First-principles data

P on Si's site with added H near the interface of HfO2/SiO2 on Si0.75Ge0.25(001) strained to Si (3.1 Å into the Si0.75Ge0.25 from interface 1, the upper (001) face of Si0.75Ge0.25 against SiO2) was studied in DFT-HSE06 (remark: one site in one model; the passivant doesn't stay bonded at the defect; not checked against measurements), where its binding energy (positive if bound) relative to interstitial H 6.6 Å into the Si0.75Ge0.25 (Fermi level at the VBM of Si0.75Ge0.25) equals -0.01 eV, its binding energy (positive if bound) relative to interstitial H 6.6 Å into the Si0.75Ge0.25 (Fermi level at mid-gap of Si0.75Ge0.25) equals 0.90 eV and its binding energy (positive if bound) relative to interstitial H 6.6 Å into the Si0.75Ge0.25 (Fermi level at the CBM of Si0.75Ge0.25) equals 0.99 eV.